| formula | system | functional | remark | result |
|---|---|---|---|---|
| OH-terminated amorphous Al<sub>2</sub>O<sub>3</sub> (7.2 OH nm⁻²) | C atom (in a molecule with no bond to the surface; bonded to 3 H and Si; C-Si 1.86 Å; one of 2 alike) of intact adsorbed SiMe3Cl, adsorbed at a surface density of 0.90 × 10¹⁴ per cm² | HSE06 ΔSCF on r²SCAN+rVV10 geometries | its lab check passed, but had no case like this; one small patch, and a learned potential made the glass; the surface is metastable, as it has a lower form; at best metastable, as a reacted form is lower | carbon 1s ionisation energy referred to the adsorbate-free surface's vacuum level after calibration against a single measured line 289.29 eV |
| an N vacancy near the interface of Si3N4 on Si(111) | 4.2 Å into the amorphous Si3N4 from interface 2, at a site bonded to 3 Si | HISS | one site in one model; one charge is only metastable; includes a wider rearrangement of the stack; not converged with the cell's size; the same calculation in HSE06 missed its lab check | ε(0/-1) − E<sub>VBM</sub>, Si 2.07 eV |
| self-trapped holes (a peroxide at charge +2) in amorphous Ga-Zn oxide (Ga:Zn = 1:2) | on atoms within a few Å of an O site at the top of the valence band, originally bonded to Zn at 1.81 Å, Zn at 1.89 Å, Zn at 1.89 Å, Fermi level at the conduction band minimum, against the perfect film | HSE06 (relaxed in HSE06) | a learned potential made the glass; not checked against measurements, and a related check on crystals missed; one site in one model | defect formation energy E^f[X^q] for q = +2 4.04 eV |
| (2×1)-reconstructed Si(100) surface with each dimer atom capped by a single F | etch step (*Si)2(*SiF)SnF + HF(g) → (*Si)(*SiF)SnF2 + *SiH (HF breaking the Sn-Si back bond; Sn in place of the reacting Si atom), simulation box with 1.18 nm² in-plane area | r²SCAN+rVV10 | its k-points omit Γ, so the gap may be too wide | slab HOMO energy vs. vacuum before the reaction step -6.86 eV; E<sub>LUMO</sub> (slab, before reaction, vs. vacuum) -5.47 eV |
| gas-phase reaction CH2F2 → CHF + HF | - | transition-state theory on ωB97M(2)//PBE0-D3(BJ) with Lindemann falloff | the same calculation in ωB97M-V missed its lab check on main-group rates; the saddle lies below the separated products | log10 k(T, p) in s⁻¹ for T = 300 °C, p = 100 Pa, bath gas N<sub>2</sub> -17.1 |
| surface reaction CCHCHCCHC_ads → CCHCHC_ads + CHC_ads on Rh(111) with an O precoverage of 6.0 × 10¹⁴ atoms/cm² | slab area 1.01 × 10⁻¹⁴ cm² per cell | rev-vdW-DF2 | this method missed its lab check on clean surfaces' barriers | forward activation barrier from the adsorbed reactant 1.80 eV; reverse activation barrier from the separately adsorbed products 1.00 eV; transition-state energy relative to that on the clean surface, both referenced to the gas phase 1.50 eV |
| hydroxylated wurtzite ZnO(10-10), with 3.0 terminal OH, 3.0 bridging OH and 3.0 H2O per nm² | surface Zn atom (bonded to 4 O; 2.6 Å below the surface's top heavy atom; one of 8 alike) | HSE06 ΔSCF on r²SCAN+rVV10 geometries | its calibration, in a metal, may not carry over | Zn 2p3/2 binding energy (referenced to the vacuum level, calibrated to one measured line) 1026.08 eV |
| TiN(100) slab, initially bare, with Br surface coverage of 16.8 atoms per square nanometre | periodic surface cell, 0.71 nm² in area | RPBE//r²SCAN+rVV10 | a rebuilt layer, which a real surface needn't reach; the slab may be too thin | work function (WF) 5.04 eV; work function change upon surface modification 2.41 eV |
| gas-phase ligand-exchange intermediate (reactants Ga(C<sub>2</sub>H<sub>5</sub>)<sub>3</sub> + BH<sub>3</sub>, products GaH(C<sub>2</sub>H<sub>5</sub>)<sub>2</sub> + BH<sub>2</sub>CH<sub>2</sub>CH<sub>3</sub>) | singlet state, after bond formation but before bond cleavage | PW6B95-D3(BJ)//ωB97X-D3(BJ) | not checked against measurements | ΔH_298 with respect to the isolated reactants -127.8 kJ/mol |
| one Cl atom replacing one O atom in amorphous In-Zn oxide (In:Zn atomic ratio 1:3) | O site, pre-defect nearest-neighbor distances 2.08 Å (In), 2.11 Å (In), 2.15 Å (Zn), 2.35 Å (In) | HSE | a learned potential made the glass; not checked against measurements; one site in one model; in a larger cell the conduction band may take its electrons | (+/-) charge transition level below the CBM -1.53 eV |
| transition state in the aqueous cleavage of the Si-O bond of Si(CH3)2(OH)-OSi(OH)3 (a cluster model of a low-k organosilicate) by HF with H3O⁺ | 3 further explicit waters, etchant at 1 mol/L, its parts already together, direct path with no adduct; at this point: Si-F forms, Si-O breaks and 3 H transfers | ωB97M-V/SMD//B3LYP-D4 | - | Wiberg bond index (WBI) for the Si-O bond to the departing group 0.41; intrinsic atomic orbital (IAO) charge on the Si center 1.68 e; IAO charge on the leaving O -0.95 e; Wiberg index for the partially formed Si-F bond 0.38 |
| amorphous SiO<sub>2</sub> surface with an OH density of 4.1 nm⁻² | reaction O-H* + Ta(NtBu)(NMe2)3 → O-Ta(NHtBu)(NMe2)3* (Ta(NtBu)(NMe2)3 = (tert-butylimido)tris(dimethylamido)tantalum), 1.45 nm² of surface per supercell | optB88-vdW//r²SCAN+rVV10 | not checked against measurements; one patch of a glass that a learned potential made; the reference surface relaxed to a lower form; the slab has a lower form | ΔE<sub>rxn</sub> (separated reactants → adsorbed products) -2.73 eV |